Calculated properties

According to r2SCAN+rVV10 with HSE06 band edges, the NaBr(110)/CuGaS₂(110) heterojunction has a valence offset (film less substrate) of -2.46 eV and a conduction offset (film less substrate) of 0.694 eV. At the HSE06 + spin-orbit coupling level, the junction between Ge and Si on Si₀.₁₈₇₅Ge₀.₈₁₂₅(001) shows an electron barrier from the first layer into the second of -0.740 eV, a hole barrier from the first layer into the second of 0.619 eV, a calculated first layer's gap of 0.710 eV and a calculated second layer's gap of 0.589 eV. Experimentally, the interface of Si with Ge has a conduction band offset of 0.24 eV (in size, 298 K, n-Ge on p-Si heterojunction, capacitance-voltage) and a valence band offset of 0.21 eV (in size, 298 K, n-Ge on p-Si heterojunction, capacitance-voltage). According to r2SCAN+rVV10, the Ti₅Si₃(10-10)/ferroelectric orthorhombic ZrO₂(110) interface has a shortest distance across of 2.04 Å and an interface dipole of 1.50 eV. According to r2SCAN+rVV10 with HSE06 band edges, the LuPO₄(100)/CuInO₂(01-12) heterojunction has a valence offset (film less substrate) of -2.67 eV and a conduction offset (film less substrate) of 3.94 eV.